Computed values

- La2SbTe3 in P4/nmm: HSE06 (remark: doubtful: it includes the strain energy of another functional's geometry) formation energy -1.54 eV per atom
- InTeS2(10-10) slab in No. 166, 6.5 Å film: PBEsol (remark: doubtful) density of states within about 0.2 eV of the Fermi energy 0.286 states/eV per atom
- KNbO3 in No. 99, Ru_Nb defect, 1 in 8: r2SCAN net magnetic moment of the simulation cell (spin only) 3 μ_B
- ZrCoCu2 in No. 69: HSE06 mean atomic volume 13.5 Å3/atom
- CoPt5Ni6(0 0 1) slab in No. 71, 5.6 Å film: EAM (force field) surface formation energy 2.52 J m-2
- V3GaC(1 1 0) slab in No. 63, 5.7 Å film: HSE12 WF 3.47 eV
- Sn3Ge8Si3 in No. 8, In_Ge defect (site 5 of 8), 1 in 16: BEEF-vdW density of states within about 0.4 eV of the Fermi energy 0.147 states/eV per atom
- CrClBr2 in No. 12, 2D sheet, 2 layers: HSE06 total magnetic moment per atom 0.75 μ_B/atom
- BN in No. 216, Cr_B defect, 1 in 27: r2SCAN calculated largest gap near EF 1.873 eV, calculated HOMO-LUMO energy gap ΔEHL 0.000 eV [experimental value: undoped BN (cubic, F-43m): band gap = 6.4 eV]
- YNi2Sb2, slab cut parallel to the (100) plane, about 9 Å thick (on the ordered crystal's own axes), with Pd for the outermost Ni: HSE06 WF 4.41 eV
- MgHfAs2 in No. 166: TM density of states within about 0.2 eV of the Fermi energy 0.186 states/eV per atom, mean Fermi velocity ⟨vF⟩ 6.067 10⁵ m/s
- Cu2O3(0 1 0) slab in No. 43, 14.9 Å film: HSE06 calculated energy gap 1.40 eV